Computed values

formula  space group  system  method  remark  result
CrMgRbCl6  P312  spins alternating (10-11) planes  DFT (PBEsol)  -  largest single-site spin moment (m_max) 2.822 μ_B; energy relative to the FM-initialized state -0.17 meV per Cr atom
PdTe  Fm-3m  +1.5% biaxial strain in the (001) plane  DFT (PBEsol)  -  density of states N(E) averaged over approximately E_F ± 0.2 eV 0.627 states/eV per atom; Fermi velocity averaged over the Fermi surface 9.333 10⁵ m/s; strain energy 6.974 meV/atom; mean in-plane normal stress in the tension-positive convention 3.451 GPa
GdCdAsO  P4/nmm  -2.4% biaxial strain in the (001) plane, other dimensions held  DFT (PBEsol)  -  largest single-site spin moment (m_max) 6.762 μ_B; strain energy 15.30 meV/atom; mean in-plane normal stress in the tension-positive convention -5.655 GPa
Pt3Co4Nb2  P-3m1  -  DFT (r2SCAN)  doubtful; without LO-TO splitting  highest optical phonon frequency at Γ 249 1/cm
GaPt2Zr  P4_2/mmc  -  DFT (PBEsol)  -  calculated band gap E_g 0.00 eV
PdRuSc2  Fm-3m  -  DFT-LDA  -  density of states N(E) averaged over approximately E_F ± 0.2 eV 0.390 states/eV per atom; Fermi velocity averaged over the Fermi surface 4.724 10⁵ m/s
K3Ag3SbAs  R3m  -  evGW0@PBEsol  -  strong-absorption onset (α = 10 μm⁻¹) 2.293 eV; 589 nm reflectivity 31.30 %; optical constant n at 589 nm 3.505; Im(ñ) at 589 nm 0.337; optical constant n at 193 nm 0.981; Im(ñ) at 193 nm 1.278
C6H3I3  P2_12_12_1  at 6 GPa  optB86b-vdW  -  calculated E_g (direct) 2.490 eV